First-principles data

Formula; Symmetry; Case; Method; Result
trigonal Ge2SbGaTe5; P3m1, no. 156; As_Te (next to 3 Ga), x_As = 5%; LDA; DOS near EF (about ±0.4 eV) 0.320 states/eV per atom
Ti3NbN4; Cmmm; -; PET-OMAD-S (machine-learned potential); ΔEf -1.77 eV atom⁻¹